Calculated properties

| Compound | Case | Method | Remark | F 1s core-electron binding energy shift (ΔCEBE) relative to F bound to Mo in an isolated MoF₆ molecule [eV] |
|---|---|---|---|---|
| fluorinated monoclinic HfO2(-111), with 18.3 F per nm² | F atom (bonded to Mo, and to Hf of the surface) of intact adsorbed MoF6, coverage 0.76 per nm² | HSE06 ΔSCF on r2SCAN+rVV10 geometries | not checked against measurements; the surface is metastable, as it has a lower form; a bond of the surface opens | 0.04 |